Calculations on bismuth incorporated on the cadmium sublattice (Bi_Cd) (site 1 of 3) in Be1 Cd3 S6 Zn2 (P3m1) (1 of 9 replaced) with GGA-PBEsol (remark: doubtful: the moment doesn't fit the electron count, so bands are partly filled on this k-mesh) yield a net spin moment of the cell of 0.876 μB and a largest spin moment on one atom of 0.198 μB. Calculations on Au substituting for Mg in rutile MgF2 (P42/mnm) (under +1.5% of biaxial strain in the (001) plane, 1 in 8) with DFT-LDA yield a net spin moment of the cell of 1 μB and a largest spin moment on one atom of 0.635 μB. With GGA-PBE, we obtain for gold incorporated on the manganese sublattice (Au_Mn) in Mn1 Rb2 S2 (Ibam) (1 of 6 replaced) (remark: not the ground state) a net spin moment of the cell of 24 μB and a largest spin moment on one atom of 3.980 μB. Calculations on a neutral As vacancy (3-fold site) in a sheet of As2Se3 (30-atom cell) with PW91 (remark: doubtful) yield a net spin moment of the cell of 0.000 μB and a largest spin moment on one atom of 0.000 μB. With GGA-PBEsol, we obtain for Ni substituting for Co in ZrCo2 (Fd-3m) (1 in 16) (remark: doubtful) a net spin moment of the cell of 1.956 μB. Calculations on carbon incorporated on the nitrogen sublattice (C_N) (next to 6 In) in In1 N3 Sc1 Y1 (P3̄m1) (5.56% C-doped) with WC (remark: doubtful: the moment doesn't fit the electron count, so bands are partly filled on this k-mesh) yield a net spin moment of the cell of 0.878 μB and a largest spin moment on one atom of 0.346 μB. Calculations on bismuth incorporated on the selenium sublattice (Bi_Se) in Cd1 Mn1 Se1 Te1 (Cm) (1 of 8 replaced) with GGA-PBEsol yield a net spin moment of the cell of 1 μB and a largest spin moment on one atom of 3.961 μB. With GGA-PBEsol, we obtain for a neutral missing zinc atom (v_Zn) (site 5 of 5) in Mg1 O6 Zn5 (P3m1) (36-atom supercell) (remark: doubtful: the moment doesn't fit the electron count, so bands are partly filled on this k-mesh) a net spin moment of the cell of 1.263 μB and a largest spin moment on one atom of 0.252 μB. Calculations on a neutral In vacancy in InGaSe2 (R3m) (28-atom cell) with PBE+D3(BJ) (remark: doubtful: the moment doesn't fit the electron count, so bands are partly filled on this k-mesh) yield a net spin moment of the cell of 0.554 μB and a largest spin moment on one atom of 0.064 μB. Calculations on Al substituting for Ca in CaMgF4 (I41md) (1 in 4) with GGA-PBE (remark: doubtful) yield a net spin moment of the cell of 0.407 μB and a largest spin moment on one atom of 0.044 μB. With GGA-PBEsol, we obtain for a neutral missing gallium atom (v_Ga) (6-fold site) in Al1 Ga1 O3 (Cm) (30-atom supercell) a net spin moment of the cell of 3 μB and a largest spin moment on one atom of 0.417 μB. With GGA-PBEsol, we obtain for silver incorporated on the ruthenium sublattice (Ag_Ru) in Al2 Ru1 (I4/mmm) (-0.5% biaxial strain in the (001) plane, 1/9 doping) (remark: doubtful: the moment doesn't fit the electron count, so bands are partly filled on this k-mesh) a net spin moment of the cell of 0.592 μB and a largest spin moment on one atom of 0.077 μB.